Simulation summary

As2 Mg4 Te1 (P6̄m2) | r2SCAN | energy of formation: -0.61 eV per atom
Al1 Co1 Cu1 Ti1 (Pmm2) | PBEsol | energy of formation: -0.21 eV per atom
Br3 Cd1 Cl3 Cs2 Sn1 (Pmmm) | PBEsol | energy of formation: -1.43 eV per atom
Co1 Pt3 Si8 (Cmmm) | PBE | energy of formation: -0.45 eV per atom
Mo3 P5 Ta1 W1 (P3m1) | PET-OMAD-S (machine-learned potential) | energy of formation: -0.75 eV per atom
Co16 Ge7 Hf6 (Fm3̄m) | PBE | energy of formation: -0.47 eV per atom
Sc2InAl2N5 (R-3m) | PET-MAD-S 1.6 (machine-learned potential) | energy of formation: -1.39 eV per atom
S5 Se1 Sn2 Ti1 (P3m1) | PBE+D3(BJ) | energy of formation: -0.76 eV per atom
Mo1 Re1 Se4 (P6̄m2) | rev-vdW-DF2 | energy of formation: -0.38 eV per atom
TiWSi4 (F222) | PBEsol | energy of formation: -0.53 eV per atom
Cu2 Ni1 (I4/mmm) | PET-OMat-S (machine-learned potential) | energy of formation: 0.01 eV per atom
strontium digermanide (P3̄m1) | PBEsol | energy of formation: -0.54 eV per atom
hafnium germanate (Pc) | r2SCAN (remark: doubtful: it includes the strain energy of another functional's geometry) | energy of formation: -2.85 eV per atom
Ga1 In1 Li2 O4 (C2/m) | r2SCAN+D3(BJ)-ATM | energy of formation: -2.07 eV per atom
Al1 B1 P2 (R3m) | r2SCAN (remark: doubtful: it includes the strain energy of another functional's geometry) | energy of formation: -0.30 eV per atom
Al1 B2 P3 (P6̄m2) | PBE+D3(BJ) | energy of formation: 0.06 eV per atom
Cd2SSe (P3m1) | PET-OMat-S (machine-learned potential) | energy of formation: -0.63 eV per atom
Al1 Fe1 Mo1 (I4mm) | RPBE | energy of formation: -0.18 eV per atom
As1 B3 P2 (P3m1) | PBEsol+D3(BJ) | energy of formation: -0.29 eV per atom
ZrPtS4 (P2/m) | PBE+D3(BJ) | energy of formation: -0.97 eV per atom
Pt1 Tl2 (I4/mcm) | PET-OMat-S (machine-learned potential) | energy of formation: -0.07 eV per atom
WReS3Se (P3m1) | LDA (remark: doubtful: it includes the strain energy of another functional's geometry) | energy of formation: -0.65 eV per atom
TiTaNb3Ru5 (Pm) | PBEsol (remark: doubtful: it includes the strain energy of another functional's geometry) | energy of formation: -0.32 eV per atom
Cs4PtPdF12 (R-3m) | PET-MAD-S 1.6 (machine-learned potential) | energy of formation: -2.40 eV per atom